Calculated properties

Mo₄Te₃S₅ (space group P1, No. 1), neutral Te on the S site (site 5 of 5), 24-site supercell
functional: HSE06@PBE
computed widest band gap in the vicinity of the Fermi level: 1.145 eV
computed energy separation between the highest filled and lowest empty states: 1.145 eV

BaMoAsPO₈ (space group Cm, No. 8)
functional: SevenNet-l3i5 (machine-learned potential)
V/N: 16 Å3/atom

MgSnZn₆O₈ (space group Cm, No. 8)
functional: r2SCAN
ρ_calc: 5.470 g/cc
mean nearest-neighbour distance: 1.980 angstrom
length of lattice vector a: 22.35 angstrom
b-axis length: 3.285 angstrom
unit-cell edge length c: 5.660 angstrom
angle between the a and c axes of the conventional cell: 104.3 °

alpha-cristobalite-like CO₂, (001)-oriented surface, 12.7 Å thick film
functional: WC
computed E_gap: 5.3 eV